SnSi3C2Ge2 (P3m1) | rSCAN (remark: doubtful: it includes the strain energy of another functional's geometry) | formation energy per atom: 0.43 eV per atom
MgZn<sub>2</sub>O<sub>3</sub> (magnesium zinc oxide) (#156), -1.2% biaxial strain parallel to (0001) | PBEsol | lattice parameter a: 3.215 Å | cell parameter along the c axis: 15.71 Å | density: 4.793 g cm⁻³ | ⟨d<sub>NN</sub>⟩: 1.965 Å | shortest bond length from O to its first coordination sphere: 1.951 Å | longest O–X distance (X = first-shell neighbor): 1.979 Å
intermetallic LaNiIn<sub>2</sub> (#63) | PBE | largest on-site spin moment: 0.000 μ_B
CMo<sub>2</sub>N<sub>2</sub>Nb (#187) | PET-OMat-S (machine-learned potential) | B<sub>0</sub>: 339 GPa
NbWS<sub>4</sub> (niobium tungsten sulfide) (#187), +4.5% biaxial strain parallel to (0001) | vdW-DF2 (remark: without LO-TO splitting) | highest phonon wavenumber at q = 0 (without LO–TO splitting): 376 cm^-1
Bi<sub>3</sub>SbTe<sub>6</sub> (#6), +2.4% uniaxial deformation along [100] | rev-vdW-DF2 (remark: doubtful: the gap is so narrow that the bands may be crossed or inverted) | theoretical direct gap E<sub>g</sub>,dir: 0.107 eV
intermetallic Ag<sub>5</sub>AuSn<sub>2</sub> (#38) | SevenNet-0 (machine-learned potential) | mean atomic volume: 19.6 Å3/atom
intermetallic CoAuIn<sub>2</sub>Al<sub>2</sub> (#166) | PBE | density of states within about 0.2 eV of the Fermi energy: 0.521 states/eV per atom
CdI2, sheet, +4% biaxial strain in its plane | vdW-DF2 | theoretical direct gap E<sub>g</sub>,dir: 2.209 eV
ordered Si<sub>0.5</sub>Ge<sub>0.5</sub> (#194) | LDA (VWN) (remark: doubtful: it includes the strain energy of another functional's geometry) | ΔE (vs. I-4m2 phase): 49.25 meV per atom
In<sub>2</sub>Sb<sub>2</sub>Se<sub>3</sub>Te<sub>3</sub> (#44) | r2SCAN | longest Te–X distance (X = first-shell neighbor): 3.316 Å
PbAg<sub>4</sub>Sb<sub>2</sub> (lead silver antimonide) (#166), constrained to the NaAg<sub>4</sub>Sb<sub>2</sub> lattice | PBE | ⟨d<sub>NN</sub>⟩: 2.928 Å | Pb-site bond length averaged over the 14 nearest neighbours: 3.591 Å
chromium nitride (CrN) (#139), -2.4% biaxial strain parallel to (100) | MACE-MPA-0 (machine-learned potential) | strain energy E<sub>s</sub>: 6.434 meV per atom | direction-averaged in-plane stress σ<sub>ip</sub> (positive for tension): -5.606 GPa
A15 triniobium aluminide | PBEsol | density: 7.471 g cm⁻³ | ⟨d<sub>NN</sub>⟩: 2.646 Å | lattice parameter a: 5.141 Å | Al-site bond length averaged over the 12 nearest neighbours: 2.874 Å; vs observed: density = 7.3 g/cm³ (A15), a = 5.187 Å (A15, pressed powder fired in helium)
O<sub>2</sub>PbSnTe (#107) | LDA (remark: doubtful: it includes the strain energy of another functional's geometry) | formation energy per atom: -1.11 eV per atom
ordered Ge<sub>0.5</sub>Si<sub>0.5</sub>C (#160), +1% biaxial strain parallel to (11-20) | PBEsol | lattice parameter a: 3.176 Å | cell parameter along the c axis: 15.62 Å | density: 4.584 g cm⁻³ | ⟨d<sub>NN</sub>⟩: 1.915 Å | shortest bond length from Ge to its first coordination sphere: 1.954 Å | longest Ge–X distance (X = first-shell neighbor): 2.006 Å
AgAsO<sub>2</sub> (#5) | HSE06@PBE | theoretical VBM–CBM gap: 3.56 eV
Al<sub>3</sub>AsPSb (#156), +1.5% shear deformation between [0001] and [11-20] | PET-OMAD-S (machine-learned potential) | strain energy E<sub>s</sub>: 0.505 meV per atom | shearing stress (τ): 0.448 GPa
O<sub>13</sub>Pb<sub>4</sub>Sb<sub>2</sub>Zr<sub>2</sub> (#44), pressure: 9 GPa | r2SCAN | mean atomic volume: 13.8 Å3/atom
löllingite (iron diarsenide) | PBE | theoretical direct gap E<sub>g</sub>,dir: 0.442 eV
RuCo (R-3m) | BLYP (remark: not the ground state; doubtful: it includes the strain energy of another functional's geometry) | formation energy per atom: 0.28 eV per atom
intermetallic Ti<sub>2</sub>Ru<sub>3</sub>RhAl<sub>2</sub> (#123) | PBEsol | formation energy per atom: -0.76 eV per atom
Hg5S4Se (Imm2) | SevenNet-0+D3(BJ) (machine-learned potential) | mean atomic volume: 26.7 Å3/atom
Li<sub>4</sub>NbO<sub>4</sub> (lithium niobium oxide) (#87), pressure: 16 GPa | PET-OMAD-S (machine-learned potential) | mean atomic volume: 9.1 Å3/atom
AlBN2 (P3m1) | rev-vdW-DF2 | lattice parameter a: 2.793 Å | cell parameter along the c axis: 9.415 Å | density: 3.437 g cm⁻³ | ⟨d<sub>NN</sub>⟩: 1.709 Å
InScO<sub>3</sub> (indium scandium oxide) (#194) | PBE0 | theoretical direct gap E<sub>g</sub>,dir: 4.473 eV
MoV3O8 (Cm), at 9 GPa | r2SCAN | density of states within about 0.4 eV of the Fermi energy: 0.361 states/eV per atom
intermetallic AgMo<sub>3</sub> (#65) | SevenNet-l3i5 (machine-learned potential) | B<sub>0</sub>: 195 GPa
Hf<sub>2</sub>ZrTiO<sub>8</sub> (hafnium zirconium titanium oxide) (#65), +2.4% biaxial strain parallel to (010) | HSEsol | theoretical direct gap E<sub>g</sub>,dir: 4.092 eV
PbS<sub>4</sub>Si (#82), pressure: 3 GPa | PBEsol | lattice parameter a: 5.231 Å | cell parameter along the c axis: 9.753 Å | density: 4.524 g cm⁻³ | ⟨d<sub>NN</sub>⟩: 2.183 Å | shortest bond length from Pb to its first coordination sphere: 2.515 Å | longest Pb–X distance (X = first-shell neighbor): 2.515 Å
Ba<sub>2</sub>ScNbO<sub>6</sub> (barium scandium niobium oxide) (#123) | LDA | mean atomic volume: 13.6 Å3/atom
Sn<sub>6</sub>O (tin oxide) (#163) | rev-vdW-DF2 | lattice parameter a: 5.959 Å | cell parameter along the c axis: 10.94 Å | density: 7.191 g cm⁻³ | ⟨d<sub>NN</sub>⟩: 2.511 Å